a Si vacancy near the interface of amorphous SiO2 on amorphous InGaZnO4, 1.8 Å into the amorphous SiO2 from interface 1 by r²SCAN (remark: one site in one model; a metastable level in HSE06; includes a wider rearrangement of the stack; an unsure charge correction; the same calculation in HSE06 missed its lab check) → Fermi level above the amorphous InGaZnO$_4$ VBM at which charge states -1 and -2 have equal formation energy 0.85 eV